First-principles data

tetragonal NaBa₄Al₂B₈O₁₈Cl₃ (No. 102) / r²SCAN / band-gap shift per unit pressure 50.2 meV/GPa / theoretical dE_g/d ln V -3.16 eV / theoretical derivative of the smallest direct gap with respect to ln V -3.16 eV / bulk modulus (K) 63.0 GPa
Mg4SnGe (P4/mmm) / r²SCAN / band-gap shift per unit pressure -8.2 meV/GPa / theoretical dE_g/d ln V 0.41 eV / theoretical derivative of the smallest direct gap with respect to ln V 0.41 eV / bulk modulus (K) 50.2 GPa
CdSnO3 (Pnma) / r²SCAN / band-gap shift per unit pressure 43.1 meV/GPa / theoretical dE_g/d ln V -8.01 eV / theoretical derivative of the smallest direct gap with respect to ln V -8.01 eV / bulk modulus (K) 186 GPa [measured: CdSnO3 (phase not stated): bulk modulus 185 GPa]
ZnTiN2 (P3m1) / r²SCAN / band-gap shift per unit pressure -1.5 meV/GPa / theoretical dE_g/d ln V 0.32 eV / theoretical derivative of the smallest direct gap with respect to ln V -1.22 eV / bulk modulus (K) 215 GPa
trigonal Ba₃MgRuIrO₉ (No. 164) / r²SCAN / band-gap shift per unit pressure -5.3 meV/GPa / theoretical dE_g/d ln V 0.61 eV / theoretical derivative of the smallest direct gap with respect to ln V 0.61 eV / d ln μ/d ln V of the magnetic moment μ 0.40 / bulk modulus (K) 116 GPa
ZnSe (R3m) / r²SCAN / band-gap shift per unit pressure 65.9 meV/GPa / theoretical dE_g/d ln V -4.29 eV / theoretical derivative of the smallest direct gap with respect to ln V -4.29 eV / bulk modulus (K) 65.1 GPa [measured: ZnSe (zincblende, F-43m): pressure slope of the gap 70 meV/GPa (direct gap), bulk modulus 62.4 GPa]
monoclinic C₁₅H₁₃F (No. 9) / r2SCAN+rVV10 / band-gap shift per unit pressure -77.8 meV/GPa / theoretical dE_g/d ln V 0.87 eV / theoretical derivative of the smallest direct gap with respect to ln V 0.66 eV / bulk modulus (K) 11.2 GPa
orthorhombic Ba₂MgSb₂ (No. 36) / r2SCAN+rVV10 / band-gap shift per unit pressure -38.7 meV/GPa / theoretical dE_g/d ln V 1.24 eV / theoretical derivative of the smallest direct gap with respect to ln V 1.05 eV / bulk modulus (K) 32.0 GPa